Computed values

nickel disilicide(111) (Fm-3m) (film 18.7 angstroms in thickness) was studied in DFT (r2SCAN), where its WF equals 4.64 eV. When NiSi2 (Fm-3m) is measured, the work function is 5.03 eV.
β-tin elemental silicon(001) (I4_1/amd) (film 10.5 angstroms in thickness) was studied in DFT (r2SCAN), where its WF equals 4.42 eV. Experimentally, Si (Fd-3m) has a work function of 4.8 eV (single crystal, (001) face, clean 2x1 reconstructed surface, doping below 1e18 cm-3, photoemission yield spectroscopy).
W2MoSi6(110) (I4/mmm) (film 4.5 angstroms in thickness) was studied in optB88-vdW, where its WF equals 4.61 eV.
The (111) surface of Mo (Im-3m) (7.2 Å film) was studied in DFT-PBEsol, where its WF equals 4.19 eV. In experiments on it, the work function is 4.3 eV (single crystal, (111) face, thermionic emission).
Within PBE+D3(BJ), a two-dimensional structure of MoReSe4 (Cm) (2-layer slab) is found to have a WF of 4.18 eV.
Within vdW-DF-cx, rocksalt yttrium monobismuthide(110) (film 6.6 angstroms in thickness) is found to have a WF of 3.56 eV.
Within DFT (LDA), PtZnAl4(100) (I422) (film 12.3 angstroms in thickness) is found to have a WF of 4.44 eV.
The (110) surface of TiCo2Al (P4/mmm) (6.2 Å film) was studied in vdW-DF-cx, where its WF equals 4.41 eV.
Within DFT (LDA), the (001) surface of C54 TiSi2 (Fddd) (8.6 Å film) is found to have a WF of 3.93 eV. When TiSi2 (Fddd) is measured, the work function is 3.95 eV.
tetragonal tungsten silicide(101) (I4/mmm) (film 14.9 angstroms in thickness) was studied in AM05, where its WF equals 4.92 eV. Measurements on WSi2 (I4/mmm) find a work function of 4.7 eV (approximate mid-value of reported values).
Ca6AuMg(100) (C2/m) (film 5.9 angstroms in thickness) was studied in DFT-PBE, where its WF equals 2.80 eV.
Within DFT-PBE, ordered PtGe0.5Si0.5(100) (Pmn2_1) (film 5.5 angstroms in thickness) is found to have a WF of 4.76 eV.
Within optB88-vdW, a neutral Ga-on-Te antisite (next to 3 Ga) in a sheet of GaAlTe2 (under -0.8% of biaxial strain in its plane, 36-atom cell) (remark: doubtful) is found to have a WF of 4.67 eV.
The (110) surface of AgNiAl (I4mm) (8.5 Å film) was studied in DFT-PBE, where its WF equals 4.66 eV.
Within DFT-PBE, Pd2Al(010) (Pnma) (film 8.2 angstroms in thickness) is found to have a WF of 4.60 eV.
Within vdW-DF-C09, ordered Ta0.8Nb0.2C(100) (C2/m) (film 13.7 angstroms in thickness) is found to have a WF of 4.06 eV.
Within DFT-PBE, zirconium(III) nitride(10-10) (P6_3/mmc) (film 8.2 angstroms in thickness) is found to have a WF of 3.22 eV. When ZrN (Fm-3m) is measured, the work function is 3.9 eV.
Within DFT-PBE, a (010)-oriented film of ordered BaGe0.5Si0.5 (≈8-Å-thick layer with the outermost Si substituted by As, indices in the ordered crystal's lattice basis) is found to have a WF of 3.13 eV.
Within DFT-PBE, Ir2Al9(001) (P2_1/c) (film 13.1 angstroms in thickness) is found to have a WF of 4.37 eV.
A two-dimensional structure of SbNbS4 (P2/m) (1-layer) was studied in r²SCAN+D3(BJ)-ATM+SOC, where its WF equals 5.68 eV.
Within DFT-PBEsol, a (100) film of RuNi (about 8 Å thick ({111} on the underlying cubic axes), with Co for the outermost Ni) (remark: doubtful) is found to have a WF of 5.16 eV.
LuAl3(0001) (P6_3/mmc) (film 6.9 angstroms in thickness) was studied in DFT (LDA), where its WF equals 3.98 eV.
Within DFT-PBEsol, AgPbSn(110) (Fmmm) (film 4.9 angstroms in thickness) is found to have a WF of 4.15 eV.
Within DFT (r2SCAN), BaCuF4(010) (Cmc2_1) (film 21.4 angstroms in thickness) is found to have a WF of 5.60 eV.